DFT-r2SCAN gives NbFeCo (space group Imma) a R at λ = 450 nm of 57 %, a R at λ = 550 nm of 60 %, a R at λ = 633 nm of 60 % and a R at λ = 650 nm of 60 %. DFT-r2SCAN gives CaCu3In2 (space group Cmcm) a R at λ = 450 nm of 64 %, a R at λ = 550 nm of 68 %, a R at λ = 633 nm of 66 % and a R at λ = 650 nm of 66 %.